Q: What does DFT (PBEsol) give for perovskite BaTiO3 with 2 Nd for Ba and 1 Ba vacancy in 8 formula units (lowest arrangement found, stress-free, space group P4mm, pseudocubic axes a ≤ b ≤ c) (remark: not checked against measurements; the cell is polar, so this may be a frozen ferroelectric's response; includes local shifts around the defects)?
A: The ionic polarisation (point-charge model, formal valences) is 25.7 μC/cm².

Q: What does r2SCAN meta-GGA give for an ordered substitutional alloy with Be occupying 1/16 of the Mo sites in molybdenum [Im-3m] (uncharged Mo$_{15}$Be ordered cell, symmetry Pm-3m, pulled along [100] under uniaxial stress)?
A: The lateral strain normal to both the tensile axis and [010] at 1% elongation is -0.3 %, the lateral strain normal to both the tensile axis and [010] at 2.5% elongation is -0.7 %, the lateral strain normal to both the tensile axis and [010] at 5% elongation is -1.3 %, the lateral strain normal to both the tensile axis and [010] at 7.5% elongation is -2.0 %, the lateral strain normal to both the tensile axis and [010] at 10% elongation is -2.7 % and the lateral strain normal to both the tensile axis and [010] at 12.5% elongation is -3.5 %.

Q: What does DFT (PBEsol) give for an isolated Mn adatom on Al(111) under 3% biaxial compressive strain (remark: the same calculation in r2SCAN+rVV10 missed its lab check on metal adatoms)?
A: The energy of adsorption from the free atom (negative for stable adsorption) is -2.362 eV.

Q: What does rev-vdW-DF2//r²SCAN+rVV10 give for the removal of one surface atom as H2O(g) on reconstructed, F-bearing fluorinated wurtzite ZnO(10-10) surface with 1.5 HF/nm² adsorbed (lateral cell area of 1.34 nm²) (remark: not checked against measurements; a rebuilt layer, which a real surface needn't reach; an upper bound)?
A: The removal energy at the easiest site found, with any ligands taken from the surface is 1.71 eV.